Compound	Space group	Case	Functional	Remark	Result
organosilicate glass (SiCOH) with two methyl groups to three Si (modelled as Si27C18O45H54)	-	one He atom, at one cell's lowest site, centred 2.96 Å from the nearest atom of the undisturbed glass, closest contact He to O 2.98 Å	rev-vdW-DF2 on r2SCAN+rVV10 geometries	not checked against measurements; the glass is a bond-switching model	binding energy of the dissolved species in the host (free gas as zero, negative if bound) -0.05 eV
orthorhombic NiSi	Pnma, orthorhombic	freestanding 1.84 nm (010) film, 11-atomic-layer slab, ordered N adsorption on the top side at a coverage of 3.5 × 10¹⁴ atoms/cm²	DFT-r2SCAN	this method missed its lab check on elements' work functions	electron work function W, mean of the top and bottom sides 4.75 eV
a free-standing (-111) film of 6 cation layers cut from monoclinic (P21/c) HfO2	-	2×1 cell, bare, doped with 1 Si for Hf per 87 Å² cell, dopants in the second cation layer	r2SCAN+rVV10	not checked against measurements	ECN_av(Si) 4.7; average length of the bonds formed by silicon 1.775 Å; mean net atomic charge of Si from Bader analysis 3.18 e; average bond vector change in regions remote from the dopants 0.02 Å
an isolated pair of neutral Li and Mo atoms	-	lowest electronic state found, head-on collision, by centre-of-mass energy	scalar-relativistic Hartree-Fock	not checked against measurements	distance of closest approach at 1 eV 2.119 Å; distance of closest approach at 3 eV 1.753 Å; distance of closest approach at 10 eV 1.337 Å; distance of closest approach at 30 eV 1.006 Å; distance of closest approach at 100 eV 0.720 Å; distance of closest approach at 300 eV 0.503 Å
amorphous form of InGaZnO4	-	O atom (neighbours Zn at 1.94 Å (which has 4 O), Zn at 2.08 Å (6 O), In at 2.10 Å (6 O), Zn at 2.13 Å (5 O)), defect-free quenched configuration #7, spectral broadening 1 eV, measured ZnO peak used as the energy calibration standard	LAK with a full core hole on r2SCAN geometries	not checked against measurements; a learned potential made the glass	O K-edge XAS peak cross-section (1st of 4 peaks) 1.01 Mb; O K-edge absorption cross section at the 2nd of 4 peaks 0.82 Mb; O K-edge XANES peak cross-section (peak 3 of 4) 0.73 Mb; peak absorption cross section σ_peak at the oxygen K edge (4th peak out of 4) 0.44 Mb
decomposition of adsorbed RhCl(PF3)2 to adsorbed RhCl(PF3) and adsorbed PF3 on Al/Rh-terminated RhAl(110)	-	-	harmonic transition-state theory on rev-vdW-DF2	this method missed its lab check on barriers; it probably has a faster way to split; only an estimate, as no saddle converged	log10(kf/s⁻¹) at 200 °C 7.1; log10(kf/s⁻¹) at 300 °C 8.2; log10(kf/s⁻¹) at 400 °C 9.1; log10 of the reverse rate coefficient in s⁻¹ per surface site at 300 °C, for unit coverages of the reacting species -0.1; log10 of the reactive sticking probability at 300 °C 0.0
gas-phase reaction Hf(OEt)4 → Hf(OEt)3 + OEt	-	-	ωB97M(2)//PBE0-D3(BJ)	not checked against measurements	bond dissociation enthalpy (BDE) at 298 K 487.3 kJ mol⁻¹
amorphous HfO2 with 6.7 OH/nm²	-	reaction EtI → I* + C2H5* (EtI = iodoethane), 1.19 nm² periodic slab model	r2SCAN+rVV10	one patch of a glass that a learned potential made	dTS(C–O) of the bond formed in the reaction 2.12 Å; dTS(I–Hf) of the bond formed in the reaction 3.19 Å; dTS(C–I) of the bond cleaved in the reaction 2.80 Å; lower bound on the imaginary frequency along the reaction coordinate at the transition state 367 cm⁻¹; zero-point vibrational energy (ZPVE) correction to the transition-state energy vs separated reactants -0.01 eV
reaction 4 Zn(C2H5)2(g) + MoI4(g) → Mo(s) + 4 Zn(C2H5)I(g) + 4 C2H4(g) + 2 H2(g)	-	-	RPBE//rev-vdW-DF2	this method missed its lab check, putting depositions too far uphill	ΔEel for the reaction -0.44 eV; ΔG at 200 °C with each gas at 1 bar -4.20 eV; ΔG at 300 °C with each gas at 1 bar -4.86 eV; ΔG at 400 °C with each gas at 1 bar -5.52 eV
bare W(110)	-	reaction Hf(MeCp)2Me(OMe) → C14H19HfO* + H* (by C-H scission; Hf(MeCp)2Me(OMe) = methoxo(methyl)bis(methylcyclopentadienyl)hafnium) at a full inhibitor layer of pyridine (bound by pyridine → C5H4N* + ½ H2; 4.7 per nm²), less one molecule per cell,, 1.48 nm² cell, gas at 10 Pa	transition-state theory on rev-vdW-DF2//r2SCAN+rVV10	not checked against measurements; a product has no bond to the surface, and might desorb; assumes that the H is carried off; the reference layer relaxed to a lower form; with estimated vibrations	log10(net TOF / s⁻¹) at 150 °C, without competing reactions -10.8; log10(net TOF / s⁻¹) at 250 °C, without competing reactions -9.6; log10(net TOF / s⁻¹) at 350 °C, without competing reactions -8.7
the gas-phase dissociative electron attachment e⁻ + FeMe → Fe⁻ + CH3	-	-	r2SCAN-D4//ωB97X-D3(BJ)	not checked against measurements	minimum energy thermochemically required for the reaction at 0 K 1.64 eV
SiO2 on strained Si0.5Ge0.5(001), lattice-matched in-plane to Si	-	Si dangling bond (backed by two Si and one Ge, a model of the Pb1 centre) near the interface, at a depth of 1.0 Å in the Si0.5Ge0.5 from interface 1	HISS	one site in one model; one charge is only metastable; the same calculation in HSE06 failed its lab check on Si and SiC	E(+1/0) − EV, with EV of Si0.5Ge0.5 -0.29 eV
gaseous Ti(MeCp)F3	-	name: trifluoro(methylcyclopentadienyl)titanium	ωB97M-V without VV10//ωB97X-D3(BJ)	-	dipole moment μ 4.01 D
third transition state in the aqueous cleavage of the Ge-N bond of Ge(OH)3-NH2 (a cluster model of the oxidised surface of a nitride of Ge) by acid hydrolysis with H3O⁺	-	3 further explicit waters, etchant at 1 mol/L, associative path; at this point: Ge-N breaks	ωB97M-V/SMD//B3LYP-D4	-	Wiberg index of the scissile Ge–N bond to the leaving group 0.07; net atomic charge of the germanium centre from intrinsic atomic orbitals 1.79 e; IAO partial charge of the leaving nitrogen atom -0.86 e
atomic Cl adsorbed on graphite(0001)	-	coverage of 0.77 nm⁻²	RPBE-D3//r2SCAN+rVV10	not checked against measurements	adsorption energy, defined as E(adsorbate/surface) − E(surface) − E(free adsorbate) -0.96 eV; binding energy relative to ½ Cl2 (negative = more stable than ½ Cl2) 0.33 eV
reaction Rh(C2H4)2(acac)* + O* → Rh(CH3C(O)CHC(CH2)O)(C2H4)2* + OH* on Rh(111)	-	acac: acetylacetonate	RPBE//rev-vdW-DF2	this method puts whole depositions too far uphill	energy of reaction with all species adsorbed separately 0.10 eV
a 4-layer stack of WSe2 in AbA BcB CaC BcB stacking	-	sites lettered from the bottom, anions in capitals	HSE06 on r2SCAN+rVV10 geometries	not checked against measurements	electrostatic potential offset of layer 2 relative to layer 1 (averaged over each layer's atoms, layers labelled from the bottom) -37.0 mV; electrostatic potential offset of layer 3 relative to layer 2 (averaged over each layer's atoms, layers labelled from the bottom) -44.3 mV; electrostatic potential offset of layer 4 relative to layer 3 (averaged over each layer's atoms, layers labelled from the bottom) 35.8 mV
N2 molecule at an interstitial site in amorphous InGaZnO with an In:Ga:Zn ratio of 5:1:6	-	charge 0, as an N2 molecule, with N bonded to Zn at 2.42 Å, and N bonded to Zn at 2.36 Å	DFT-r2SCAN	a learned potential made the glass	N–N bond length 1.098 Å; highest harmonic vibrational frequency of the defect atoms (host fixed) 2328 cm⁻¹; mean Bader charge on those nitrogen atoms -0.08 e
the gas-phase reaction AsH2(NEt2) → AsH2(NHEt) + C2H4	-	-	PBE0-D3(BJ)	not checked against measurements	one-step enthalpic barrier at 298 K 259.8 kJ mol⁻¹; one-step entropy change on activation at 298 K and 1 bar -1 J/(mol K)
solid Al2(C6H12NO)2(Me)4 (C6H12NO has SMILES CC([O-])=NC(C)(C)C)	-	molecular crystal, space group C2	PBE0-D4//rev-vdW-DF2	the same calculation in rev-vdW-DF2 missed its lab check on differences between like compounds; melting and decomposition are ignored; this method overstates metal-organics' vapor pressures, on average over tenfold	common logarithm of the equilibrium vapor pressure in Pa at 25 °C 1.2; common logarithm of the equilibrium vapor pressure in Pa at 75 °C 3.5; common logarithm of the equilibrium vapor pressure in Pa at 125 °C 5.2; subl. temp. (VP = 1 mmHg) 316 K
bare Ru(0001)	-	reaction RuO4 → RuO3* + O* at a full inhibitor layer of methanesulfonic acid (bound by MeSO3H → CH3SO3* + ½ H2; 5.7 per nm²), less one molecule per cell,, 1.57 nm² cell, gas at 10 Pa	transition-state theory on optB88-vdW//r2SCAN+rVV10	not checked against measurements; from a constrained structure, not a true saddle; its electronic state is in doubt; the inhibitors move aside, over an unknown barrier; with estimated vibrations	Arrhenius activation energy Ea with the adsorbed state as initial state, T = 250 °C 0.86 eV; log10(k/s⁻¹) from the adsorbed state at 250 °C 4.9; lg(k_rev/s⁻¹), T = 250 °C 4.3; base-10 logarithm of the per-site forward rate in s⁻¹ at 250 °C, assuming no reverse reaction 4.2
F/Si(100)-(2×1) (1 ML, one F per dimer atom)	-	Mo atom (bonded to 2 O and 2 Cl) of intact adsorbed MoO2Cl2, surface coverage 0.85 nm⁻²	r2SCAN ΔSCF on r2SCAN+rVV10 geometries	its lab check passed, but had no case like this; its calibration, in a metal, may not carry over; a bond of the surface opens; less sure, as electrons probably drifted into a level that the hole pulls down; less sure for a transition metal in a compound	Mo 3d5/2 binding energy (referenced to the vacuum level of the adsorbate-free surface, calibrated to one measured line) 237.28 eV
gaseous SiFClI2	-	name: chlorofluorodiiodosilane	ωB97X-D3(BJ)	-	bond angle ∠(I–Si–I) 112 °
a-SiO_x with x = 1.5 (simulation cell: Si44O66)	-	reaction Si-Si + HF → Si-F + H-Si of one molecule with one Si-Si bond, at one 2.33 Å bond picked as typical, with the attacked Si bonded to 1 O and 3 Si, and the leaving Si to 3 O and 1 Si at angles of 105°, 110° and 115° to the bond, in the product	r2SCAN+rVV10	the glass is a bond-switching model	separation between the attacked Si and the departing Si 3.85 Å; d(Si–F) between the attacked atom and the F from the molecule 1.63 Å; r(F_mol···H_transferred) 4.21 Å; distance d(Si–H) between the leaving and transferred atoms 1.48 Å